[DFT (PBEsol)] NpS2 (P4/nmm): volume = 18.4 A^3/atom
[PET-OMat-S (machine-learned potential)] LuNiZn4 (F-43m): longitudinal sound velocity v_l (polycrystalline) = 3.627 km/s, speed of sound (shear waves, polycrystal) = 1.361 km/s, Debye characteristic temperature from elastic data = 184.1 K
[MACE-MPA-0 (machine-learned potential)] Cu2HgAl2S5 (Cc): G_H = 21.00 GPa, aggregate Young's modulus Y (VRH) = 55.80 GPa, highest phonon frequency at q = 0 for the cell used in the calculation = 452.9 cm-1, total energy with respect to the Cm configuration with 68% unlike-atom pairs = 19.47 meV atom⁻¹, Hill-averaged Poisson ratio = 0.329, longitudinal sound velocity v_l (polycrystalline) = 4.351 km/s
[r2SCAN+SOC] NiAs-type NbS, -2.25% uniaxial strain along [11-20]: average DOS within approximately ±0.2 eV of the Fermi level = 0.649 states/eV per atom, mean Fermi speed = 5.384 10⁵ m/s, strain energy E_s = 3.842 meV atom⁻¹, applied uniaxial stress (σ > 0 for tension) = -3.556 GPa